Calculated properties

transition-state theory on r²SCAN+rVV10 predicts that the reaction GeH3* → GeH2* + H* (decomposition of an adsorbed fragment; the group's H moves to a surface Si atom that is two bonds from its site, and its Ge atom bonds to a surface Si atom that is bonded to its site) at the two atoms of one dimer (Si-GeH3 and Si-H) on otherwise clean Si(001)-2×1 with an in-plane strain of +3.0% (lateral cell area of 2.51 nm²) (remark: this method missed its lab check on barriers; a bare dimer is flat rather than buckled in some state; on this stretched face a flat dimer may be lower; the path was followed in a higher electronic state) has a log10 k (k in s⁻¹) at 400 °C of 8.0, a log10 k (k in s⁻¹) at 600 °C of 8.9, a log10 k (k in s⁻¹) at 800 °C of 9.5 and a log10 k (k in s⁻¹) at 1000 °C of 10.0.